Simulation summary

At the r2SCAN level, the (010) surface of HfAs (Cmcm) (remark: on (010)) shows a barrier to splitting gaseous CO in r2SCAN of 0.00 eV.
According to r2SCAN, the (20-1) face of monoclinic Ga3NiHf2 (Cm) (remark: on the first side of (20−1), with the saddle 0.88 eV below the gas) has a barrier to splitting gaseous CO in r2SCAN of 0.00 eV.
According to r2SCAN, the (02-21) face of rhombohedral Al3NiHf2 (R-3m) (remark: on (02−21), with the saddle 1.81 eV below the gas) has a barrier to splitting gaseous CO in r2SCAN of 0.00 eV.